Simulation summary

Q: What does HSE06 hybrid DFT give for Be-Si co-doped wurtzite AlN with 16.7% Be and 16.7% Si on the cation sites (zero pressure, one Al₃₂Be₈Si₈N₄₈ SQS)?
A: The static relative permittivity ε_r normal to c at constant strain is 8.69 and the ε_zz (static, z ∥ c) at constant strain is 9.90.